{"compound": "PbSrSiGeO₆", "space_group": "Pmmm", "system": "(001) in-plane biaxial strain of +1.5%", "method": "PBEsol", "strain energy [meV atom⁻¹]": 6.308, "average in-plane stress (tensile positive) [GPa]": 6.345}
{"compound": "gamma-copper(I) bromide", "system": "uniaxial strain ε = -1% along [111]", "method": "PBE+D3(BJ)", "strain energy [meV atom⁻¹]": 0.249, "uniaxial stress σ (positive in tension) [GPa]": -0.358}
{"compound": "Al₂Mo₃TiC₂", "space_group": "P3m1", "system": "uniaxial strain ε = +1% along [0001]", "method": "MACE-MPA-0 (machine-learned potential)", "strain energy [meV atom⁻¹]": 1.062, "uniaxial stress σ (positive in tension) [GPa]": 2.584}
{"compound": "HgCd₂S₃", "space_group": "Imm2", "system": "-2.25% biaxial (001) strain at constant perpendicular cell length", "method": "PBE", "strain energy [meV atom⁻¹]": 10.02, "average in-plane stress (tensile positive) [GPa]": -2.819}
{"compound": "Co₉Fe", "space_group": "P-6m2", "system": "uniaxial strain ε = +3% along [1-100]", "method": "SevenNet-0 (machine-learned potential)", "strain energy [meV atom⁻¹]": 4.348, "uniaxial stress σ (positive in tension) [GPa]": 4.389}
{"compound": "CuAg₃I₄", "space_group": "P-43m", "system": "(110) in-plane biaxial strain of +2.4%", "method": "MACE-MPA-0 (machine-learned potential)", "strain energy [meV atom⁻¹]": 4.759, "average in-plane stress (tensile positive) [GPa]": 0.927}
{"compound": "SiO2", "space_group": "Fd-3m", "system": "-0.5% biaxial strain in the (111) plane", "method": "PBEsol", "strain energy [meV atom⁻¹]": 0.777, "average in-plane stress (tensile positive) [GPa]": -1.413}
{"compound": "Pb₂ZrTiO₆ (PZT 50/50)", "space_group": "P4mm", "system": "(001) in-plane biaxial strain of -2.4%", "method": "LDA", "strain energy [meV atom⁻¹]": 8.917, "average in-plane stress (tensile positive) [GPa]": -4.165}
{"compound": "AgCo₄Rh", "space_group": "P-6", "system": "+4.5% biaxial (10-10) strain at constant perpendicular cell length", "method": "MACE-MPA-0 (machine-learned potential)", "strain energy [meV atom⁻¹]": 49.83, "average in-plane stress (tensile positive) [GPa]": 12.31}
{"compound": "In2SeS", "system": "sheet, +2.4% biaxial strain in its plane", "method": "PBEsol", "strain energy [meV atom⁻¹]": 7.343, "avg. in-plane σ2D (tension > 0) [N/m]": 1.660}
{"compound": "AgNbZrLi", "space_group": "Pmm2", "system": "+2% biaxial (100) strain at constant perpendicular cell length", "method": "PET-OMat-S (machine-learned potential)", "strain energy [meV atom⁻¹]": 8.008, "average in-plane stress (tensile positive) [GPa]": 3.323}
{"compound": "Al₅Cu₂Ni₃", "space_group": "P4/mmm", "system": "uniaxial ε_[110] = +3%, ε⊥ = 0", "method": "PET-OMat-S (machine-learned potential)", "strain energy [meV atom⁻¹]": 8.188, "uniaxial stress σ (positive in tension) [GPa]": 6.735}